Relaxed structures from a DFT study of these cases, among others:
- the reaction OH(surface) + HBr(g) → Br(surface) + H2O(g) on hydroxylated bixbyite Y2O3(111), with 3.1 bridging OH per nm², after replacing 0.5 OH per nm² by Br
- the reaction OH(surface) + 1/2 Br2(g) → Br(surface) + 1/2 O2(g) + 1/2 H2(g) on hydroxylated bixbyite Y2O3(111), with 3.1 bridging OH per nm², after replacing 0.5 OH per nm² by Br
- the reaction OH(surface) + HBr(g) → Br(surface) + H2O(g) on hydroxylated bixbyite Y2O3(111), with 3.1 bridging OH per nm², after replacing 1.0 OH per nm² by Br
- the reaction OH(surface) + 1/2 Br2(g) → Br(surface) + 1/2 O2(g) + 1/2 H2(g) on hydroxylated bixbyite Y2O3(111), with 3.1 bridging OH per nm², after replacing 1.0 OH per nm² by Br
- the reaction OH(surface) + HBr(g) → Br(surface) + H2O(g) on hydroxylated bixbyite Y2O3(111), with 3.1 bridging OH per nm², after replacing 2.1 OH per nm² by Br
- the reaction OH(surface) + 1/2 Br2(g) → Br(surface) + 1/2 O2(g) + 1/2 H2(g) on hydroxylated bixbyite Y2O3(111), with 3.1 bridging OH per nm², after replacing 2.1 OH per nm² by Br
- the removal of one surface atom as YBr3(g) on hydroxylated bixbyite Y2O3(111), with 3.1 bridging OH per nm², after replacing 2.1 OH per nm² by Br
- the reaction OH(surface) + HBr(g) → Br(surface) + H2O(g) on hydroxylated bixbyite Y2O3(111), with 3.1 bridging OH per nm², after replacing 3.1 OH per nm² by Br

They can include metastable forms and reference structures, such as a clean host or a free molecule. Learned potentials proposed many of the starting structures, and made any amorphous part.

The surface at one coverage (BrH11O77Y48), relaxed in r2SCAN+rVV10 with the first 49 atoms held:
137
Lattice="14.9658 0 0 -7.4829 12.9608 0 0 0 30" pbc="T T F"
H -1.825 3.313 2.002
H 5.525 9.718 2.001
H -3.696 12.884 2
H 0.259 6.599 2.153
H -1.896 9.438 2.152
H 1.63 9.884 2.155
O -1.912 3.443 2.949
O 5.454 9.577 2.948
O -3.539 12.894 2.947
O 0.044 6.606 3.089
O -1.782 9.615 3.089
O 1.737 9.692 3.09
O 3.625 6.319 3.573
O -3.821 6.657 3.573
O 0.195 12.936 3.573
O 10.947 0.073 3.771
O 9.253 3.141 3.771
O 2.074 3.438 3.77
O 5.58 3.372 3.772
O 7.615 6.438 3.772
O 9.425 9.44 3.77
Y -1.958 5.545 4.085
Y 3.656 8.487 4.086
Y -1.699 11.879 4.085
Y 3.739 2.058 4.239
Y 7.326 2.067 4.162
Y 11.31 2.204 4.24
Y 9.509 5.306 4.162
Y 5.612 5.577 4.162
Y 7.398 8.688 4.24
Y 1.765 5.472 4.426
Y -0.001 8.637 4.361
Y -3.624 8.691 4.426
Y 1.857 11.748 4.427
Y 0.221 2.395 4.503
Y -5.519 11.567 4.505
Y 5.295 11.95 4.504
O 1.839 0.818 4.775
O 13.335 1.179 4.775
O 7.274 10.954 4.776
O 5.481 0.798 5.087
O 11.531 4.343 5.086
O -0.263 4.528 5.118
O 5.435 7.81 5.087
O 3.69 10.464 5.118
O -3.429 10.92 5.118
O -1.657 7.545 5.301
O 1.773 7.75 5.301
O -0.12 10.617 5.302
O 7.568 2.32 6.306
O 5.705 5.246 6.312
O 9.175 5.408 6.312
O 11.025 1.924 6.471
O 3.64 2.444 6.479
O 7.786 8.579 6.485
O 2.044 5.16 6.644
O 1.991 12.151 6.637
O 0.229 2.148 6.73
O -4.038 8.604 6.651
O -5.735 11.68 6.734
O 5.502 12.082 6.728
Y 2.101 0.945 7.112
Y 13.094 1.342 7.106
Y 7.247 10.666 7.099
Y 5.614 1.343 7.19
Y 10.99 4.18 7.181
Y 5.842 7.422 7.191
Y 0.004 4.323 7.322
Y -3.739 10.789 7.33
Y 3.731 10.801 7.318
Y 7.484 4.321 7.363
Y 9.127 1.216 7.481
Y 3.972 4.444 7.49
Y 1.874 7.294 7.539
Y 9.351 7.297 7.514
Y -2.107 7.686 7.545
Y 0.23 10.94 7.527
O -0.23 6.488 7.919
O 1.974 9.52 7.906
O -1.743 9.908 7.904
O 4.021 0.017 8.011
O 12.93 3.466 8.002
O 5.486 9.462 7.997
O 7.19 0.064 8.178
O 11.315 6.172 8.186
O 3.945 6.706 8.19
O 5.785 3.233 8.392
O 9.273 3.385 8.384
O 7.401 6.341 8.406
O 13.181 0.862 9.343
O 1.638 1.109 9.346
O 7.609 10.994 9.334
O 0.278 4.119 9.523
O -4.043 10.635 9.548
O 3.767 11.135 9.522
O 9.537 0.827 9.577
O 3.436 4.291 9.588
O 9.523 7.847 9.64
O 0.206 10.656 9.843
O 1.635 7.468 9.851
O -1.871 7.803 9.867
Y 2.176 9.662 10.148
Y -1.932 10.036 10.143
Y -1.752 3.136 10.206
Y -0.204 6.236 10.156
Y 5.602 9.859 10.203
Y -3.871 12.9 10.222
Y -0.005 0.012 10.292
Y 3.651 6.434 10.425
Y -3.732 6.487 10.406
Y 0.089 12.915 10.417
Y 9.355 3.035 10.537
Y 5.45 3.329 10.545
Y 9.106 9.772 10.531
Y 11.317 0.142 10.573
Y 1.952 3.084 10.573
Y 7.645 6.569 10.559
O -1.939 12.17 10.835
O 7.347 2.19 10.916
O -2.05 5.167 10.859
O 9.389 5.236 10.896
O 5.709 5.501 10.922
O 4.003 8.575 10.872
O 3.81 1.968 11.087
O 11.358 2.306 11.088
O 7.255 8.675 11.05
O -5.724 11.994 11.541
O -0.049 2.034 11.559
O 5.742 11.898 11.554
O 1.86 5.222 11.688
O 2.028 11.97 11.69
H -0.274 2.045 12.493
Br -3.784 8.82 12.452
H 5.851 11.693 12.487
H -5.553 12.068 12.484
H 1.77 5.349 12.636
H 1.954 11.834 12.638

The surface at one coverage (Br2H10O76Y48), relaxed in r2SCAN+rVV10 with the first 49 atoms held:
136
Lattice="14.9658 0 0 -7.4829 12.9608 0 0 0 30" pbc="T T F"
H -1.825 3.313 2.002
H 5.525 9.718 2.001
H -3.696 12.884 2
H 0.259 6.599 2.153
H -1.896 9.438 2.152
H 1.63 9.884 2.155
O -1.912 3.443 2.949
O 5.454 9.577 2.948
O -3.539 12.894 2.947
O 0.044 6.606 3.089
O -1.782 9.615 3.089
O 1.737 9.692 3.09
O 3.625 6.319 3.573
O -3.821 6.657 3.573
O 0.195 12.936 3.573
O 10.947 0.073 3.771
O 9.253 3.141 3.771
O 2.074 3.438 3.77
O 5.58 3.372 3.772
O 7.615 6.438 3.772
O 9.425 9.44 3.77
Y -1.958 5.545 4.085
Y 3.656 8.487 4.086
Y -1.699 11.879 4.085
Y 3.739 2.058 4.239
Y 7.326 2.067 4.162
Y 11.31 2.204 4.24
Y 9.509 5.306 4.162
Y 5.612 5.577 4.162
Y 7.398 8.688 4.24
Y 1.765 5.472 4.426
Y -0.001 8.637 4.361
Y -3.624 8.691 4.426
Y 1.857 11.748 4.427
Y 0.221 2.395 4.503
Y -5.519 11.567 4.505
Y 5.295 11.95 4.504
O 1.839 0.818 4.775
O 13.335 1.179 4.775
O 7.274 10.954 4.776
O 5.481 0.798 5.087
O 11.531 4.343 5.086
O -0.263 4.528 5.118
O 5.435 7.81 5.087
O 3.69 10.464 5.118
O -3.429 10.92 5.118
O -1.657 7.545 5.301
O 1.773 7.75 5.301
O -0.12 10.617 5.302
O 7.578 2.313 6.31
O 5.713 5.245 6.31
O 9.176 5.402 6.315
O 11.023 1.921 6.479
O 3.638 2.445 6.473
O 7.786 8.58 6.486
O 2.045 5.157 6.637
O 1.99 12.153 6.644
O 0.231 2.15 6.726
O -4.037 8.604 6.651
O -5.735 11.679 6.734
O 5.498 12.084 6.73
Y 2.1 0.944 7.108
Y 13.1 1.346 7.094
Y 7.246 10.667 7.101
Y 5.608 1.348 7.184
Y 10.989 4.178 7.184
Y 5.843 7.423 7.193
Y 0.007 4.326 7.318
Y -3.737 10.788 7.331
Y 3.727 10.8 7.325
Y 7.486 4.317 7.367
Y 9.127 1.212 7.505
Y 3.975 4.445 7.482
Y 1.876 7.287 7.529
Y 9.352 7.296 7.514
Y -2.106 7.688 7.547
Y 0.234 10.942 7.535
O -0.23 6.489 7.914
O 1.97 9.511 7.899
O -1.737 9.912 7.911
O 4.018 0.019 8.005
O 12.937 3.47 7.991
O 5.483 9.468 8.001
O 7.178 0.074 8.175
O 11.317 6.171 8.186
O 3.946 6.699 8.179
O 5.78 3.235 8.384
O 9.276 3.371 8.397
O 7.402 6.338 8.405
O 13.2 0.868 9.328
O 1.637 1.112 9.341
O 7.612 10.996 9.332
O 0.285 4.127 9.518
O -4.044 10.628 9.544
O 3.74 11.141 9.541
O 9.524 0.788 9.629
O 3.434 4.286 9.578
O 9.523 7.843 9.639
O 1.639 7.451 9.841
O -1.866 7.807 9.864
O 0.224 10.685 9.856
Y 2.172 9.611 10.143
Y -1.733 3.156 10.193
Y -0.203 6.24 10.156
Y 5.599 9.864 10.21
Y -1.929 10.037 10.151
Y -3.891 12.9 10.214
Y 0.01 0.008 10.298
Y 3.657 6.421 10.419
Y -3.732 6.488 10.409
Y 0.011 12.957 10.4
Y 11.392 0.183 10.53
Y 5.436 3.337 10.537
Y 9.107 9.767 10.532
Y 9.353 3.035 10.552
Y 1.952 3.087 10.575
Y 7.644 6.569 10.559
O 4.016 8.552 10.834
O -1.969 12.171 10.822
O 7.325 2.208 10.889
O -2.044 5.175 10.857
O 9.389 5.234 10.895
O 5.708 5.501 10.916
O 11.375 2.331 11.041
O 7.254 8.673 11.041
O 3.804 1.967 11.079
O 5.763 11.915 11.534
O -5.72 11.991 11.539
O -0.048 2.038 11.552
O 1.867 5.219 11.685
Br -3.784 8.815 12.442
Br 2.047 11.829 12.44
H -0.273 2.048 12.486
H 5.747 11.731 12.477
H -5.552 12.063 12.483
H 1.781 5.352 12.633

The surface at one coverage (Br4H8O74Y48), relaxed in r2SCAN+rVV10 with the first 49 atoms held:
134
Lattice="14.9658 0 0 -7.4829 12.9608 0 0 0 30" pbc="T T F"
H -1.825 3.313 2.002
H 5.525 9.718 2.001
H -3.696 12.884 2
H 0.259 6.599 2.153
H -1.896 9.438 2.152
H 1.63 9.884 2.155
O -1.912 3.443 2.949
O 5.454 9.577 2.948
O -3.539 12.894 2.947
O 0.044 6.606 3.089
O -1.782 9.615 3.089
O 1.737 9.692 3.09
O 3.625 6.319 3.573
O -3.821 6.657 3.573
O 0.195 12.936 3.573
O 10.947 0.073 3.771
O 9.253 3.141 3.771
O 2.074 3.438 3.77
O 5.58 3.372 3.772
O 7.615 6.438 3.772
O 9.425 9.44 3.77
Y -1.958 5.545 4.085
Y 3.656 8.487 4.086
Y -1.699 11.879 4.085
Y 3.739 2.058 4.239
Y 7.326 2.067 4.162
Y 11.31 2.204 4.24
Y 9.509 5.306 4.162
Y 5.612 5.577 4.162
Y 7.398 8.688 4.24
Y 1.765 5.472 4.426
Y -0.001 8.637 4.361
Y -3.624 8.691 4.426
Y 1.857 11.748 4.427
Y 0.221 2.395 4.503
Y -5.519 11.567 4.505
Y 5.295 11.95 4.504
O 1.839 0.818 4.775
O 13.335 1.179 4.775
O 7.274 10.954 4.776
O 5.481 0.798 5.087
O 11.531 4.343 5.086
O -0.263 4.528 5.118
O 5.435 7.81 5.087
O 3.69 10.464 5.118
O -3.429 10.92 5.118
O -1.657 7.545 5.301
O 1.773 7.75 5.301
O -0.12 10.617 5.302
O 7.571 2.316 6.308
O 5.701 5.24 6.31
O 9.174 5.396 6.311
O 11.025 1.918 6.482
O 3.638 2.452 6.475
O 7.787 8.583 6.482
O 2.046 5.157 6.644
O -4.04 8.604 6.641
O 1.995 12.152 6.647
O 0.233 2.148 6.731
O -5.74 11.676 6.734
O 5.501 12.084 6.733
Y 2.108 0.94 7.086
Y 13.099 1.344 7.105
Y 7.245 10.666 7.1
Y 5.606 1.35 7.185
Y 10.993 4.176 7.189
Y 5.85 7.419 7.183
Y 0.008 4.33 7.328
Y -3.735 10.782 7.327
Y 3.728 10.807 7.336
Y 7.482 4.318 7.364
Y 9.12 1.214 7.495
Y 3.969 4.448 7.502
Y 1.877 7.288 7.537
Y 9.354 7.295 7.505
Y -2.111 7.689 7.534
Y 0.233 10.938 7.537
O -0.234 6.499 7.903
O 1.982 9.513 7.916
O -1.738 9.908 7.901
O 4.02 0.01 7.988
O 12.945 3.461 8.002
O 5.479 9.461 7.987
O 7.174 0.071 8.165
O 11.314 6.172 8.173
O 3.958 6.703 8.172
O 5.766 3.241 8.391
O 9.269 3.372 8.389
O 7.409 6.338 8.39
O 1.647 1.114 9.308
O 7.584 11.001 9.346
O 13.187 0.841 9.356
O 0.305 4.153 9.536
O -4.045 10.617 9.533
O 9.506 0.796 9.617
O 3.409 4.318 9.623
O 9.528 7.852 9.623
O 3.776 11.15 9.575
O -1.878 7.811 9.85
O 0.217 10.673 9.839
O 1.649 7.431 9.851
Y -1.93 10.029 10.149
Y -1.728 3.161 10.214
Y -0.246 6.274 10.151
Y 2.168 9.612 10.163
Y 5.61 9.82 10.188
Y -3.87 12.879 10.202
Y 0.048 0.031 10.264
Y -3.744 6.495 10.403
Y 3.725 6.457 10.402
Y 0 12.958 10.402
Y 11.334 0.214 10.54
Y 1.954 3.017 10.542
Y 9.337 3.052 10.546
Y 5.435 3.341 10.547
Y 7.66 6.565 10.545
Y 9.108 9.769 10.54
O -2.067 5.179 10.822
O 4.022 8.559 10.811
O -1.965 12.155 10.82
O 7.315 2.21 10.881
O 9.395 5.237 10.888
O 5.733 5.509 10.883
O 3.819 1.944 11.029
O 11.354 2.358 11.013
O 7.26 8.652 11.002
O -0.025 2.034 11.51
O -5.676 12.008 11.493
Br 1.75 5.289 12.428
Br -3.784 8.807 12.425
Br 1.939 11.852 12.407
Br 5.837 11.887 12.356
H -5.622 12.095 12.45
H -0.211 2.014 12.454

The surface at one coverage (Br6H6O72Y48), relaxed in r2SCAN+rVV10 with the first 49 atoms held:
132
Lattice="14.9658 0 0 -7.4829 12.9608 0 0 0 30" pbc="T T F"
H -1.825 3.313 2.002
H 5.525 9.718 2.001
H -3.696 12.884 2
H 0.259 6.599 2.153
H -1.896 9.438 2.152
H 1.63 9.884 2.155
O -1.912 3.443 2.949
O 5.454 9.577 2.948
O -3.539 12.894 2.947
O 0.044 6.606 3.089
O -1.782 9.615 3.089
O 1.737 9.692 3.09
O 3.625 6.319 3.573
O -3.821 6.657 3.573
O 0.195 12.936 3.573
O 10.947 0.073 3.771
O 9.253 3.141 3.771
O 2.074 3.438 3.77
O 5.58 3.372 3.772
O 7.615 6.438 3.772
O 9.425 9.44 3.77
Y -1.958 5.545 4.085
Y 3.656 8.487 4.086
Y -1.699 11.879 4.085
Y 3.739 2.058 4.239
Y 7.326 2.067 4.162
Y 11.31 2.204 4.24
Y 9.509 5.306 4.162
Y 5.612 5.577 4.162
Y 7.398 8.688 4.24
Y 1.765 5.472 4.426
Y -0.001 8.637 4.361
Y -3.624 8.691 4.426
Y 1.857 11.748 4.427
Y 0.221 2.395 4.503
Y -5.519 11.567 4.505
Y 5.295 11.95 4.504
O 1.839 0.818 4.775
O 13.335 1.179 4.775
O 7.274 10.954 4.776
O 5.481 0.798 5.087
O 11.531 4.343 5.086
O -0.263 4.528 5.118
O 5.435 7.81 5.087
O 3.69 10.464 5.118
O -3.429 10.92 5.118
O -1.657 7.545 5.301
O 1.773 7.75 5.301
O -0.12 10.617 5.302
O 7.57 2.313 6.303
O 5.703 5.244 6.303
O 9.175 5.395 6.303
O 11.029 1.913 6.48
O 3.627 2.448 6.48
O 7.791 8.59 6.48
O 2.045 5.154 6.642
O -4.04 8.607 6.642
O 1.993 12.151 6.642
O 0.233 2.142 6.738
O -5.743 11.683 6.739
O 5.508 12.087 6.739
Y 2.097 0.939 7.106
Y 13.1 1.342 7.106
Y 7.249 10.67 7.107
Y 5.607 1.352 7.181
Y 10.988 4.175 7.181
Y 5.853 7.424 7.181
Y 0.014 4.326 7.335
Y 7.482 4.317 7.349
Y -3.742 10.781 7.335
Y 3.726 10.806 7.335
Y 9.118 1.208 7.489
Y 3.972 4.454 7.489
Y 1.877 7.29 7.535
Y 9.357 7.288 7.488
Y -2.106 7.684 7.534
Y 0.227 10.937 7.535
O -0.23 6.484 7.906
O 1.979 9.515 7.906
O -1.751 9.913 7.906
O 4.015 0.016 7.985
O 12.941 3.465 7.985
O 5.491 9.47 7.985
O 7.169 0.07 8.157
O 11.317 6.169 8.157
O 3.961 6.712 8.157
O 5.771 3.249 8.375
O 9.263 3.37 8.375
O 7.412 6.333 8.375
O 13.21 0.855 9.388
O 1.62 1.087 9.388
O 7.616 11.009 9.388
O 9.501 0.785 9.605
O 0.299 4.116 9.558
O 3.414 4.335 9.605
O 9.532 7.832 9.604
O -4.066 10.639 9.558
O 3.765 11.157 9.558
O 1.649 7.441 9.83
O -1.861 7.807 9.83
O 0.211 10.664 9.83
Y -1.79 3.199 10.195
Y -0.234 6.275 10.157
Y 2.162 9.617 10.157
Y 5.603 9.807 10.195
Y -1.931 10.02 10.157
Y -3.816 12.906 10.195
Y 7.482 12.958 10.306
Y -3.744 6.489 10.398
Y 3.731 6.47 10.398
Y 0.011 12.953 10.398
Y 9.322 3.051 10.531
Y 5.465 3.357 10.531
Y 7.659 6.544 10.531
Y 11.319 0.206 10.554
Y 2.003 3.049 10.554
Y 9.123 9.696 10.554
O -2.068 5.199 10.806
O 4.011 8.566 10.807
O -1.945 12.148 10.807
O 7.314 2.203 10.87
O 9.397 5.229 10.87
O 5.735 5.52 10.87
O 3.867 1.967 10.973
O 11.325 2.361 10.973
O 7.255 8.622 10.973
Br -0.136 2.124 12.329
Br 5.708 11.777 12.329
Br -5.574 12.011 12.329
Br 1.829 5.376 12.399
Br -3.741 8.683 12.399
Br 1.909 11.854 12.399
